When RbTlIn₂I₆ (space group R3) is calculated with r²SCAN+rVV10, the field gradient Vzz (Rb) is 2.17 ×10²¹ V/m², the field gradient's asymmetry (Rb) is 0.00, the quadrupole coupling size (Rb) is 6.99 MHz, the highest NQR line (Rb) is 3.50 MHz, the field gradient Vzz (Tl) is 2.97 ×10²¹ V/m² and the field gradient's asymmetry (Tl) is 0.00.